Simulation summary

In experiments on BP (F-43m), the density is 2.97 g/cm³ (cubic, theoretical density) and the cohesive energy is 229 kcal/mol (four-coordinate structure). At the r2SCAN+rVV10 level, cubic BP shows a density of 2.98 g/cm³, an energy above competing phases of -305 meV/atom and a cohesive energy of 5.42 eV/atom.
According to r²SCAN, CaTl3 in I4/mmm has a density of 9.55 g/cm³, a cohesive energy of 2.35 eV/atom and a states at Fermi level of 0.483 per eV per atom.
According to r²SCAN, Os2Be7Si2B in R3m, rhombohedral has a density of 7.85 g/cm³, an energy above competing phases of 88 meV/atom, a cohesive energy of 5.12 eV/atom and a states at Fermi level of 0.17 per eV per atom.
At the r2SCAN+D4 level, Bi2PoTe2 in R-3m, rhombohedral shows a density of 8.10 g/cm³ and an energy above competing phases of 24 meV/atom.
In experiments on SbSeI (Pnma), the density is 5.8 g/cm³ (single crystal). At the r2SCAN+rVV10 level, SbSeI in Pnma shows a density of 5.35 g/cm³, an energy above competing phases of 39 meV/atom and a cohesive energy of 2.64 eV/atom.
According to r²SCAN, β-NaFeO2-type MgSnN2 has a density of 5.10 g/cm³, an energy above competing phases of -111 meV/atom and a cohesive energy of 4.14 eV/atom.
According to r2SCAN+rVV10, CsRbI2 in R-3m, rhombohedral has a density of 3.74 g/cm³, an energy above competing phases of 22 meV/atom and a cohesive energy of 2.86 eV/atom.
According to r2SCAN+rVV10, YHSe in P-6m2, hexagonal has a density of 5.67 g/cm³, an energy above competing phases of -109 meV/atom and a cohesive energy of 4.82 eV/atom.
At the PBE level, Ca4Cd2In2Te in I4/mmm, tetragonal shows a density of 4.77 g/cm³, an energy above competing phases of 115 meV/atom, a cohesive energy of 2.38 eV/atom and a states at Fermi level of 0.32 per eV per atom.
At the r²SCAN level, LaTiVO6 in Pna2_1, orthorhombic shows a density of 5.12 g/cm³, an energy above competing phases of 88 meV/atom and a cohesive energy of 6.58 eV/atom.
At the r²SCAN level, Sc7Zr3Si6 in P-62m, hexagonal shows a density of 4.06 g/cm³, an energy above competing phases of 9 meV/atom, a cohesive energy of 5.40 eV/atom and a states at Fermi level of 0.45 per eV per atom.
At the PBEsol level, Th3OsIr2Sn3 in P-62m shows a density of 13.61 g/cm³ and a states at Fermi level of 0.49 per eV per atom.
According to r2SCAN+rVV10, HfZrAsBr2 in P3m1, trigonal has a density of 6.90 g/cm³, an energy above competing phases of 78 meV/atom, a cohesive energy of 5.04 eV/atom and a states at Fermi level of 0.32 per eV per atom.
According to r²SCAN, LiYMg2Sn2 in P-3m1 has a density of 4.53 g/cm³, an energy above competing phases of -5 meV/atom, a cohesive energy of 3.13 eV/atom and a states at Fermi level of 0.18 per eV per atom.
According to r2SCAN+rVV10, Na(H2S)(SeH) in C2/m, monoclinic has a density of 1.67 g/cm³, an energy above competing phases of 54 meV/atom and a cohesive energy of 2.71 eV/atom.
According to r2SCAN+rVV10, Na2Li2Cu4S5 in I-4m2, tetragonal has a density of 3.68 g/cm³, an energy above competing phases of 73 meV/atom, a cohesive energy of 3.65 eV/atom and a states at Fermi level of 0.45 per eV per atom.
At the r²SCAN level, CsMgBr3 in P6_3/mmc, hexagonal shows a density of 3.97 g/cm³, an energy above competing phases of -33 meV/atom and a cohesive energy of 3.18 eV/atom.
According to r2SCAN+rVV10, Tl5In(PO4)2 in P1, triclinic has a density of 7.46 g/cm³ and a cohesive energy of 4.47 eV/atom.
In the lab, CdAs (Pbca) shows a density of 6.63 g/cm³ (orthorhombic). According to r2SCAN+rVV10, CdAs in Pbca, orthorhombic has a density of 6.61 g/cm³, an energy above competing phases of -2 meV/atom and a cohesive energy of 2.34 eV/atom.
At the r²SCAN level, NaZrMnH6 in F-43m, cubic shows a density of 4.20 g/cm³, an energy above competing phases of -28 meV/atom and a cohesive energy of 3.01 eV/atom.
According to r²SCAN, CsTa(PO4)2 in R-3, rhombohedral has a density of 4.19 g/cm³, an energy above competing phases of -21 meV/atom and a cohesive energy of 5.86 eV/atom.
According to r2SCAN+rVV10, Cs2BH4 in P3m1, trigonal has a density of 2.25 g/cm³, an energy above competing phases of 24 meV/atom, a cohesive energy of 2.84 eV/atom and a states at Fermi level of 0.17 per eV per atom.
At the r2SCAN+rVV10 level, ZrTi2S6 in C2/m, monoclinic shows a density of 3.42 g/cm³, an energy above competing phases of 18 meV/atom and a cohesive energy of 5.40 eV/atom.
According to r²SCAN, ZrBeP in P6_3/mmc, hexagonal has a density of 5.30 g/cm³, an energy above competing phases of 168 meV/atom, a cohesive energy of 5.18 eV/atom and a states at Fermi level of 0.48 per eV per atom.